DFT results

tetragonal SrCoSi [P4/nmm], neutral vacant Co site (VCo), 24-atom cell, from the pure elements by r2SCAN → formation enthalpy 1.41 eV
cubic Ba2IrMnO6 [Fm-3m], neutral vacant Ir site (VIr), 40-atom cell, from the pure elements by r2SCAN-L (remark: doubtful: it includes the strain energy of another functional's geometry) → formation enthalpy 1.97 eV